With r2SCAN+rVV10 with HSE06 band edges, we obtain for a cubic KBr (100)/cubic MgTe2 (100) junction a valence offset (film less substrate) of -1.40 eV and a conduction offset (film less substrate) of 2.37 eV.
With HSE06 + spin-orbit coupling, we obtain for Ge/ZnSe on GaAs(110) (remark: this method failed a lab check: barrier for electrons) an electron barrier from the first layer into the second of 0.0523 eV. When the interface of Ge with ZnSe is measured, the conduction band offset is 0.51 eV (in size, average value, amorphous and crystalline Ge, photoemission).